Computed values

1. L12 MnPt3 in Pm-3m: r²SCAN √⟨v_F²⟩ 5.38 10⁵ m/s, ω_p²(majority spin) − ω_p²(minority spin) 8.5 eV²
2. 1T-lithium titanium disulfide in #164: r²SCAN average interband ε2 from 800 to 2500 nm 6.3, volume-normalized absorption cross-section of a small spherical particle in water, averaged over λ = 700–1350 nm 14.4 μm² per μm³, volume-normalized absorption cross-section of a small spherical particle in water, averaged over λ = 400–700 nm 7.0 μm² per μm³
3. Ti₂O₃(C₂O₄) in #2: r2SCAN+D4 lowest optic-mode frequency ω_opt,min 131 cm^-1, highest zone-centre phonon wavenumber with the longitudinal-optical (LO) correction 1687 cm^-1, total bandwidth of hyperbolic dispersion 856 cm^-1, wavenumber of the lowest infrared-active vibration 131 cm^-1
4. Os4Ir2B8H in P-3m1: a learned potential, on a structure that the potential relaxed and DFT didn't volume of the MLFF-optimized structure without DFT optimization 9.33 Å³/atom, MLIP formation energy (MLIP-relaxed structure, no DFT relaxation) -0.122 eV atom⁻¹, MLIP energy above competing phases (MLIP-relaxed structure, no DFT relaxation) 58 meV per atom
5. TiTaO₄I in #25: r²SCAN electronic contribution to the dielectric constant 6.51
6. YbAu2 in I4/mmm: r²SCAN heat of formation -0.82 eV atom⁻¹
7. Rb₃BAs₂ in #15: r2SCAN+rVV10 (remark: without LO-TO splitting) maximum zone-center phonon frequency (no LO-TO splitting) 997 cm^-1
8. BaBeGeO₄ in #8: HSE06 theoretical energy band gap 5.80 eV